amorphous In-Zn oxide (In:Zn = 1:2), O atom (bonded to 2 In and 2 Zn; 3.73 Å from the defect) at an O vacancy holding one H (charge -1; as H on metal; the missing O was bonded to 4 In; nearest metals In at 1.9 Å, In at 2.2 Å, In at 2.3 Å, In at 2.7 Å and Zn at 2.9 Å) / r²SCAN (remark: not checked against measurements; a learned potential made the glass; it may ionize in a larger cell; metals trap two of the electrons, and in HSE06 such forms are almost never as stable as charge +1; without the cell's charged background, about 0.2 eV higher per unit of positive charge; with the core hole its sign may differ) / ΔE_B(O 1s, initial state) with respect to the pristine-film O average: -0.27 eV / O 1s BE shift (initial state only, same atom, defective minus pristine): -0.05 eV
amorphous indium gallium zinc oxide with an atomic ratio of In:Ga:Zn = 3:1:1, O atom (bonded to 3 In and 1 Ga; 3.86 Å from the defect) at interstitial H (charge +1; as a hydroxyl; nearest metals In at 2.6 Å, Zn at 2.7 Å, In at 2.7 Å, Ga at 2.7 Å and In at 2.8 Å) / r²SCAN (remark: not checked against measurements; a learned potential made the glass; without the cell's charged background, about 0.2 eV higher per unit of positive charge; with the core hole its sign may differ) / ΔE_B(O 1s, initial state) with respect to the pristine-film O average: 0.65 eV / O 1s BE shift (initial state only, same atom, defective minus pristine): 0.31 eV
amorphous InGaZnO4 generated with a cooling rate of 270 K/ps, O atom (bonded to 2 In and 1 Ga; 3.67 Å from the defect) at an O vacancy (charge +2; the missing O was bonded to 1 In and 3 Zn; nearest metals Zn at 1.9 Å, Zn at 2.1 Å, In at 2.6 Å, Zn at 2.9 Å and Ga at 3.3 Å) / r²SCAN (remark: not checked against measurements; a learned potential made the glass; includes a lasting rearrangement of the glass; without the cell's charged background, about 0.2 eV higher per unit of positive charge; with the core hole its sign may differ) / ΔE_B(O 1s, initial state) with respect to the pristine-film O average: -0.51 eV / O 1s BE shift (initial state only, same atom, defective minus pristine): -0.36 eV
In-Zn-O in the amorphous phase (In:Zn at. ratio 1:1), O atom (bonded to 3 In and 1 Zn; 2.99 Å from the defect) at an O vacancy holding one H (charge +1; as H on metal; the missing O was bonded to 2 In and 1 Zn; nearest metals In at 2.0 Å, Zn at 2.1 Å, In at 2.2 Å, In at 3.1 Å and Zn at 3.7 Å) / r²SCAN (remark: not checked against measurements; a learned potential made the glass; without the cell's charged background, about 0.2 eV higher per unit of positive charge; with the core hole its sign may differ) / ΔE_B(O 1s, initial state) with respect to the pristine-film O average: 0.03 eV / O 1s BE shift (initial state only, same atom, defective minus pristine): 0.21 eV
In-Ga-O in the amorphous phase (In:Ga at. ratio 1:5), O atom (bonded to 3 Ga; 3.76 Å from the defect) at interstitial H (charge +1; as a hydroxyl; nearest metals Ga at 2.4 Å, Ga at 2.5 Å, In at 2.5 Å, Ga at 2.8 Å and Ga at 2.9 Å) / r²SCAN (remark: not checked against measurements; a learned potential made the glass; without the cell's charged background, about 0.2 eV higher per unit of positive charge; with the core hole its sign may differ) / ΔE_B(O 1s, initial state) with respect to the pristine-film O average: 0.02 eV / O 1s BE shift (initial state only, same atom, defective minus pristine): 0.24 eV
amorphous indium gallium zinc oxide with an atomic ratio of In:Ga:Zn = 2:1:1, O atom (bonded to 2 In, 1 Ga and 1 Zn; 3.30 Å from the defect) at an O vacancy (charge 0; the missing O was bonded to 2 Ga and 1 Zn; nearest metals Zn at 1.5 Å, Ga at 1.6 Å, Ga at 2.3 Å, Ga at 2.5 Å and Ga at 3.4 Å) / r²SCAN (remark: not checked against measurements; a learned potential made the glass; with the core hole its sign may differ) / ΔE_B(O 1s, initial state) with respect to the pristine-film O average: 0.22 eV / O 1s BE shift (initial state only, same atom, defective minus pristine): 0.10 eV
amorphous indium gallium zinc oxide with an atomic ratio of In:Ga:Zn = 1:4:1, O atom (bonded to 2 Ga and 1 Zn; 3.57 Å from the defect) at interstitial H (charge -1; as a hydroxyl; nearest metals Ga at 2.4 Å, Ga at 2.4 Å, Ga at 2.4 Å, Ga at 2.5 Å and Ga at 2.8 Å) / r²SCAN (remark: not checked against measurements; a learned potential made the glass; it may ionize in a larger cell; metals trap two of the electrons, and in HSE06 such forms are almost never as stable as charge +1; without the cell's charged background, about 0.2 eV higher per unit of positive charge; with the core hole its sign may differ) / ΔE_B(O 1s, initial state) with respect to the pristine-film O average: -0.35 eV / O 1s BE shift (initial state only, same atom, defective minus pristine): 0.05 eV
amorphous In-Ga-Zn oxide (In:Ga:Zn = 4:1:1), O atom (bonded to 3 In; to 3 In and 1 Ga without the defect; 2.87 Å from the defect) at an O vacancy holding one H (charge -1; as H on metal; the missing O was bonded to 1 In and 2 Ga; nearest metals Zn at 1.7 Å, In at 1.8 Å, In at 2.3 Å, In at 2.4 Å and Ga at 3.5 Å) / r²SCAN (remark: not checked against measurements; a learned potential made the glass; metals trap two of the electrons, and in HSE06 such forms are almost never as stable as charge +1; without the cell's charged background, about 0.2 eV higher per unit of positive charge; with the core hole its sign may differ) / ΔE_B(O 1s, initial state) with respect to the pristine-film O average: -0.38 eV / O 1s BE shift (initial state only, same atom, defective minus pristine): -0.13 eV
amorphous indium gallium zinc oxide with an atomic ratio of In:Ga:Zn = 5:1:3, O atom (bonded to 3 In and 1 Zn; to 3 In without the defect; 3.72 Å from the defect) at an O vacancy (charge 0; the missing O was bonded to 3 In; nearest metals In at 2.0 Å, Zn at 2.2 Å, In at 2.4 Å, In at 2.5 Å and In at 2.9 Å) / r²SCAN (remark: not checked against measurements; a learned potential made the glass; the structure isn't a minimum in HSE06; it may ionize in a larger cell; with the core hole its sign may differ) / ΔE_B(O 1s, initial state) with respect to the pristine-film O average: 0.07 eV / O 1s BE shift (initial state only, same atom, defective minus pristine): 0.33 eV
In2O3 with an amorphous structure, O atom (bonded to 3 In; 3.12 Å from the defect) at an O vacancy (charge 0; the missing O was bonded to 3 In; nearest metals In at 1.9 Å, In at 2.4 Å, In at 3.1 Å, In at 3.7 Å and In at 3.8 Å) / r²SCAN (remark: not checked against measurements; a learned potential made the glass; the structure isn't a minimum in HSE06; it may ionize in a larger cell; includes a lasting rearrangement of the glass; with the core hole its sign may differ) / ΔE_B(O 1s, initial state) with respect to the pristine-film O average: -0.06 eV / O 1s BE shift (initial state only, same atom, defective minus pristine): 0.05 eV
amorphous In-Ga-Zn oxide (In:Ga:Zn = 4:2:3), O atom (bonded to 2 In and 2 Zn; to 2 In and 1 Zn without the defect; 3.08 Å from the defect) at interstitial H (charge -1; as H on metal; nearest metals In at 2.0 Å, In at 2.0 Å, In at 2.3 Å, Zn at 3.0 Å and Zn at 3.0 Å) / r²SCAN (remark: not checked against measurements; a learned potential made the glass; usually not the lowest form at this charge; includes a lasting rearrangement of the glass; without the cell's charged background, about 0.2 eV higher per unit of positive charge; with the core hole its sign may differ) / ΔE_B(O 1s, initial state) with respect to the pristine-film O average: 0.09 eV / O 1s BE shift (initial state only, same atom, defective minus pristine): 0.28 eV
amorphous In-Ga oxide (In:Ga = 2:1), O atom (bonded to 4 In; 3.92 Å from the defect) at an O vacancy holding one H (charge +1; as H on metal; the missing O was bonded to 2 In and 1 Ga; nearest metals In at 2.0 Å, In at 2.1 Å, Ga at 2.8 Å, In at 3.1 Å and Ga at 3.2 Å) / r²SCAN (remark: not checked against measurements; a learned potential made the glass; includes a lasting rearrangement of the glass; without the cell's charged background, about 0.2 eV higher per unit of positive charge; with the core hole its sign may differ) / ΔE_B(O 1s, initial state) with respect to the pristine-film O average: -0.15 eV / O 1s BE shift (initial state only, same atom, defective minus pristine): 0.04 eV
amorphous In-Ga oxide (In:Ga = 3:1), O atom (bonded to 4 In; 2.63 Å from the defect) at interstitial H (charge -1; as a hydroxyl; nearest metals In at 2.5 Å, In at 2.7 Å, In at 2.7 Å, In at 2.7 Å and In at 2.8 Å) / r²SCAN (remark: not checked against measurements; a learned potential made the glass; it may ionize in a larger cell; metals trap two of the electrons, and in HSE06 such forms are almost never as stable as charge +1; without the cell's charged background, about 0.2 eV higher per unit of positive charge; with the core hole its sign may differ) / ΔE_B(O 1s, initial state) with respect to the pristine-film O average: -0.19 eV / O 1s BE shift (initial state only, same atom, defective minus pristine): -0.04 eV
Ga-Zn-O in the amorphous phase (Ga:Zn at. ratio 1:2), O atom (bonded to 2 Ga and 2 Zn; 2.52 Å from the defect) at an O vacancy holding one H (charge -1; as H on metal; the missing O was bonded to 1 Ga and 3 Zn; nearest metals Zn at 1.5 Å, Zn at 1.6 Å, Zn at 1.8 Å, Zn at 2.0 Å and Zn at 3.3 Å) / r²SCAN (remark: not checked against measurements; a learned potential made the glass; metals trap two of the electrons, and in HSE06 such forms are almost never as stable as charge +1; without the cell's charged background, about 0.2 eV higher per unit of positive charge; with the core hole its sign may differ) / ΔE_B(O 1s, initial state) with respect to the pristine-film O average: 0.03 eV / O 1s BE shift (initial state only, same atom, defective minus pristine): 0.18 eV
Ga2O3 with an amorphous structure, O atom (neighbours Ga at 1.85 Å (which has 4 O), Ga at 1.90 Å (5 O), Ga at 1.99 Å (4 O); H at 2.21 Å; 2.22 Å from the defect) at interstitial H (charge -1; as H on metal; nearest metals Ga at 1.6 Å, Ga at 1.7 Å, Ga at 2.5 Å, Ga at 2.6 Å and Ga at 3.2 Å) / r²SCAN (remark: not checked against measurements; a learned potential made the glass; usually not the lowest form at this charge; without the cell's charged background, about 0.2 eV higher per unit of positive charge; with the core hole its sign may differ) / ΔE_B(O 1s, initial state) with respect to the pristine-film O average: -0.17 eV / O 1s BE shift (initial state only, same atom, defective minus pristine): -0.64 eV
amorphous In-Ga-Zn oxide (In:Ga:Zn = 2:1:3), O atom (bonded to 3 In and 1 Zn; 3.30 Å from the defect) at an O vacancy (charge 0; the missing O was bonded to 1 In and 2 Zn; nearest metals In at 1.2 Å, Zn at 2.3 Å, Zn at 2.4 Å, In at 3.0 Å and Zn at 3.1 Å) / r²SCAN (remark: not checked against measurements; a learned potential made the glass; includes a lasting rearrangement of the glass; with the core hole its sign may differ) / ΔE_B(O 1s, initial state) with respect to the pristine-film O average: -0.24 eV / O 1s BE shift (initial state only, same atom, defective minus pristine): 0.35 eV